Calculated properties

1. MnP-type iridium monosilicide, gap: HSE06: an index that was given by hand (remark: with an index that was given by hand) mask's best-focus shift between two pitches 5.0 nm, film thickness required to reach an optical density of 3 at 193 nm 36 nm, image contrast of the mask's dense lines 95.3 %, film refractive index at 193 nm 2.78, k_film(193 nm) 2.80
2. TiS₂ (titanium disulfide) (R3̄m, #166), gap: HSE06: Meep, on r2SCAN+D4 with the gap of HSE06 mask's best-focus shift between two pitches 9.8 nm, image contrast of the mask's dense lines 93.9 %
3. Ir₃LaB₂ (P6/mmm, #191), gap: HSE06: an index that was given by hand (remark: with an index that was given by hand) mask's best-focus shift between two pitches 5.9 nm, film thickness required to reach an optical density of 3 at 193 nm 40 nm, image contrast of the mask's dense lines 94.1 %, film refractive index at 193 nm 2.15, k_film(193 nm) 2.60
4. Nb5GeSb2 (I4/mcm), gap: HSE06: an index that was given by hand (remark: with an index that was given by hand) mask's best-focus shift between two pitches 4.9 nm, film thickness required to reach an optical density of 3 at 193 nm 43 nm, image contrast of the mask's dense lines 95.4 %, film refractive index at 193 nm 2.35, k_film(193 nm) 2.42
5. Re₂TaB (Cmcm, #63), gap: HSE06: Meep, on r2SCAN mask's best-focus shift between two pitches 7.4 nm, image contrast of the mask's dense lines 92.7 %
6. Ir2GaGe (Pmn21), gap: HSE06: Meep, on PBEsol mask's best-focus shift between two pitches 5.7 nm, image contrast of the mask's dense lines 96.1 %
7. Ti2O (P42/mnm), gap: HSE06: Meep, on r2SCAN mask's best-focus shift between two pitches 19.4 nm, image contrast of the mask's dense lines 95.2 %
8. SnCoMn (Cmcm, #63), gap: HSE06: Meep, on r2SCAN mask's best-focus shift between two pitches 8.5 nm, image contrast of the mask's dense lines 93.5 %
9. Pt₅P₅HS₅Cl₂ (Cc, #9), gap: HSE06: Meep, on r2SCAN with the gap of HSE06 mask's best-focus shift between two pitches 6.4 nm, image contrast of the mask's dense lines 99.1 %
10. Ag₃PS₄ (silver thiophosphate) (Pmn2₁, #31), gap: HSE06: Meep, on r2SCAN+rVV10 with the gap of HSE06 mask's best-focus shift between two pitches 9.0 nm, image contrast of the mask's dense lines 99.8 %
11. Sn₂ZnCl₆ (P1, #1), gap: HSE06: Meep, on r2SCAN with the gap of HSE06 mask's best-focus shift between two pitches 6.9 nm, image contrast of the mask's dense lines 99.7 %
12. W2MoB3 (Cmcm), gap: HSE06: Meep, on r2SCAN+D4 mask's best-focus shift between two pitches 5.9 nm, image contrast of the mask's dense lines 93.6 %
13. GaOs₄Ge₃ (R3, #146), gap: HSE06: an index that was given by hand (remark: with an index that was given by hand) mask's best-focus shift between two pitches 5.8 nm, film thickness required to reach an optical density of 3 at 193 nm 40 nm, image contrast of the mask's dense lines 94.3 %, film refractive index at 193 nm 2.20, k_film(193 nm) 2.60
14. Nb15Si4N21 (P-6m2), gap: HSE06: Meep, on r2SCAN mask's best-focus shift between two pitches 8.0 nm, image contrast of the mask's dense lines 99.2 %
15. Al₄IrBaSi₂ (P4/mmm, #123), gap: HSE06: an index that was given by hand (remark: with an index that was given by hand) mask's best-focus shift between two pitches 6.3 nm, film thickness required to reach an optical density of 3 at 193 nm 50 nm, image contrast of the mask's dense lines 95.3 %, film refractive index at 193 nm 1.90, k_film(193 nm) 2.14
16. Al₄Ir₃Ba (P4/mmm, #123), gap: HSE06: Meep, on r2SCAN mask's best-focus shift between two pitches 9.8 nm, image contrast of the mask's dense lines 96.6 %
17. Ga₅PtCo₃ (R3m, #160), gap: HSE06: Meep, on r2SCAN mask's best-focus shift between two pitches 5.7 nm, image contrast of the mask's dense lines 94.9 %
18. CuPtY (Pnma, #62), gap: HSE06: Meep, on r2SCAN mask's best-focus shift between two pitches 11.5 nm, image contrast of the mask's dense lines 93.8 %
19. SnIn₂₂ZnO₃₂ (P4̄2m, #111), gap: HSE06: Meep, on r2SCAN+rVV10 mask's best-focus shift between two pitches 16.2 nm, image contrast of the mask's dense lines 99.9 %
20. delta-SnAu, gap: HSE06: an index that was given by hand (remark: with an index that was given by hand) mask's best-focus shift between two pitches 7.2 nm, film thickness required to reach an optical density of 3 at 193 nm 62 nm, image contrast of the mask's dense lines 95.8 %, film refractive index at 193 nm 1.60, k_film(193 nm) 1.75
21. HgNbS2 (Pmc21), gap: HSE06: an index that was given by hand (remark: with an index that was given by hand) mask's best-focus shift between two pitches 9.5 nm, film thickness required to reach an optical density of 3 at 193 nm 44 nm, image contrast of the mask's dense lines 98.5 %, film refractive index at 193 nm 3.60, k_film(193 nm) 2.22
22. LaSiO (R3̄m, #166), gap: own: Meep, on r2SCAN mask's best-focus shift between two pitches 5.7 nm, image contrast of the mask's dense lines 97.0 %
23. Nb₅Ta₂Zr₅O₅N₁₅ (Cm, #8), gap: HSE06: Meep, on r2SCAN with the gap of HSE06 mask's best-focus shift between two pitches 6.7 nm, image contrast of the mask's dense lines 99.2 %
24. CuHfSi (Pnma, #62), gap: HSE06: Meep, on PBEsol mask's best-focus shift between two pitches 7.2 nm, image contrast of the mask's dense lines 93.9 %